{"compound": "Li2AcAlSe3S", "space_group": "Cm", "method": "SCAN0", "theoretical band gap E_g [eV]": 4.10}
{"compound": "ZrHfPt", "space_group": "P4/nmm", "system": "at the lattice parameters of ZrTiPt", "method": "AM05", "theoretical band gap E_g [eV]": 0.00}
{"compound": "Hf₂TiN₂", "space_group": "R3m", "system": "at the lattice parameters of Hf₂ZrN₂", "method": "DFT-HSE06", "theoretical band gap E_g [eV]": 0.00}
{"compound": "KGaGeSe₂S₂", "space_group": "C2", "method": "HISS", "theoretical band gap E_g [eV]": 3.96}
{"compound": "InSbSSe₂", "space_group": "P3m1", "system": "shear strain of +4.5% between the [112̄0] and [11̄00] directions", "method": "HSE06+D3(BJ)", "theoretical band gap E_g [eV]": 0.75}
{"compound": "AuCuZn4", "space_group": "C2/m", "method": "vdW-DF-cx", "theoretical band gap E_g [eV]": 0.00}
{"compound": "CoPS", "space_group": "Pmn21", "system": "-1% uniaxial strain along [100]", "method": "DFT-HSE06", "theoretical band gap E_g [eV]": 1.07, "measured": "unstrained CoPS (pyrite-type derivative, tetragonal): band gap 0.4 eV (298 K)"}
{"compound": "Pb₂HgSe₂Te", "space_group": "P3̄m1", "method": "CAM-B3LYP+SOC", "theoretical band gap E_g [eV]": 2.24}
{"compound": "CdMgSSe", "space_group": "Pm", "method": "DFT-r2SCAN", "theoretical band gap E_g [eV]": 2.09}
{"compound": "Sn₄SSe₂Te", "space_group": "Cmmm", "system": "at the lattice parameters of Pb₄SSe₂Te", "method": "HISS", "theoretical band gap E_g [eV]": 0.00}
{"compound": "Mg₂Zn₃Se₄Te", "space_group": "Imm2", "method": "HSEsol+SOC", "theoretical band gap E_g [eV]": 1.99}
{"compound": "Ir5Tl", "space_group": "Cmmm", "method": "HISS", "theoretical band gap E_g [eV]": 0.00}